Calculated properties

* indium zinc oxide (amorphous, 2 In per 1 Zn), In atom (bonded to 5 O at 2.10 to 2.16 Å), pristine, quenched model 4: LAK on r2SCAN geometries (remark: such values missed their lab check, which had only other elements; a learned potential made the glass) ¹¹⁵In nuclear quadrupole coupling constant (C_Q) 142 MHz
* gallium zinc oxide (amorphous, 2 Ga per 1 Zn), Zn atom (bonded to 4 O; 3.67 Å from the defect) at an O vacancy (charge +2; the missing O was bonded to 2 Ga and 1 Zn; nearest metals Ga at 2.0 Å, Ga at 2.4 Å, Zn at 2.9 Å, Ga at 3.0 Å and Zn at 3.7 Å): LAK on r2SCAN geometries (remark: such values missed their lab check; a learned potential made the glass; includes a lasting rearrangement of the glass; the sign means little, as η is near 1) C_Q(⁶⁷Zn) 24.4 MHz
* O interstitial near the amorphous HfO2/amorphous InGa3Zn2O8 interface, distance to interface 1 = 0.7 Å, in a-HfO2, CN(O) = 1 at q = +2, CN(Hf) = 2 and CN(Zn) = 2 at q = -2: TASK (remark: one site in one model; a metastable level in HSE06; includes a wider rearrangement of the stack; not converged with the cell's size; the same calculation in HSE06 missed its lab check) 0/-1 trap level above the valence band edge of amorphous InGa3Zn2O8 1.26 eV
* F-43m AlSb host with oxygen incorporated at 1.56% of the antimony lattice positions (2.7×10²⁰ cm⁻³), periodic neutral doping, host r2SCAN-rVV10 lattice, site symmetry 3m, without spin-orbit coupling: r2SCAN (remark: not checked against measurements; other states lie between the host-like edges) calculated doping-induced band gap change between the host-like band edges 0.018 eV
* HfSiO4 (hafnium orthosilicate) [I4_1/amd, #141], defect pair of Al replacing Si and Ti replacing Hf, charge -1, Cs symmetry, local vibrational mode: the highest of 2, in a phonon gap: PBEsol at r2SCAN's lattice (remark: its lab check passed, but had no case like this) wave number within the harmonic approximation 815 1/cm
* all-amorphous Al2O3-on-InGaZnO4 stack, Ga atom (bonded to 1 N at 1.78 Å and 2 O at 1.78 to 1.79 Å; bonded to the added N; 0.8 Å into the amorphous InGaZnO4 from the interface) at an O vacancy with 2 N in place of 2 O beside it (charge 0; 0.6 Å into the amorphous InGaZnO4 from the interface) in a stack: HSE06 ΔSCF (remark: atoms' shifts narrowly missed their lab check; one small model of the interface; includes a wider rearrangement of the stack) ΔBE (Ga 2p, same atom, with defect minus without) 0.92 eV
* amorphous InGaZnO_x (In/Ga/Zn molar ratio 10/1/1), In atom (bonded to 5 O; to 6 O without the defect; 2.35 Å from the defect) at an O vacancy (charge +2; the missing O was bonded to 2 In and 2 Zn; nearest metals Zn at 2.2 Å, In at 2.3 Å, In at 2.5 Å, Zn at 2.5 Å and In at 3.4 Å): r2SCAN (remark: not checked against measurements; a learned potential made the glass; without the cell's charged background, about 0.2 eV higher per unit of positive charge; with the core hole its sign may differ) initial-state contribution to the In 1s binding energy shift from the average over In atoms in the defect-free film 0.18 eV, initial-state In 1s core-level binding energy shift relative to the same atom in the defect-free structure 0.42 eV
* initially bare tetragonal SrTiO3(001), TiO2-ended, after replacing 7.4 O per nm² by S, reaction O(surface) + 1/2 S2(g) → S(surface) + 1/2 O2(g), 1.21 nm² cell: rev-vdW-DF2//r2SCAN+rVV10 (remark: not checked against measurements; a rebuilt layer, which a real surface needn't reach) mean ΔE_rxn from zero up to this coverage 1.81 eV